Q: What does r2SCAN+rVV10 give for a Cl atom (bonded to Al; one of 3 alike) of intact adsorbed AlCl3 on α-cristobalite SiO2(101) with 4.9 Si-H groups per nm² (adsorbed at a surface density of 0.61 × 10¹⁴ per cm²)?
A: The Cl-Al bond distance is 2.11 Å and the height h above the top non-H atom of the adsorbate-free slab is 2.7 Å.

Task: estimate the r2SCAN+rVV10 result for a Cl atom (bonded to Al of the surface; accepting 2 H bonds from O) of reacted SiCl4 (split into Cl3Si (on O) and Cl (on Al)) on hydroxylated α-Al2O3(1-102) (4.1 terminal OH/nm², 4.1 bridging OH/nm²) (adsorbed at a surface density of 0.82 × 10¹⁴ per cm²) (remark: other products may be lower).
Answer: d(Cl–Al_surf) 2.34 Å, min. accepted H-bond length (H···A, donor O) 1.73 Å and height h above the top non-H atom of the adsorbate-free slab 0.6 Å